At the DFT (r2SCAN) level, LaCu4Zn in F-43m shows an electrons per atom (filled shells, Zn 3d) of 10 and a band centre from the Fermi level (filled shells, Zn 3d) of -7.40 eV.

At the DFT (r2SCAN) level, MgTa4Ru5 in P4/mmm shows an interband ε2 (3 eV) of 27 and an interband ε2 (5 eV) of 13.